Computed values

When a surface Hf atom (bonded to 6 O, and to Co of the adsorbate; 1.6 Å below the adsorbate-free surface's top heavy atom) beside intact adsorbed CoCp(CO)2 on hydroxylated m-HfO2(-111) with terminal and bridging OH coverages of 2.3 and 2.3 nm⁻² (coverage 0.76 per nm²) is calculated with PBEsol ΔSCF on r2SCAN+rVV10 geometries (remark: its lab check passed, but had no case like this; a bond of the surface opens; less sure, as electrons probably drifted into a level that the hole pulls down; less sure for a transition metal in a compound), the ΔE_B(Hf 4f7/2) relative to the substrate line is 0.06 eV.